| Crystal | System | Method | Remark | Work function of the unfunctionalized surface [eV] |
|---|---|---|---|---|
| bare Ta(110) | ordered monolayer of the phosphonic acid C6H6F9O3P (R-PO(OH)2 → RPO3H* + ½ H2, R = 1H,1H,2H,2H-perfluorohexyl), 2.61 molecules per nm², 1 per cell | optB88-vdW on rev-vdW-DF2 geometries | not checked against measurements; noisy by about 0.05 eV | 4.99 |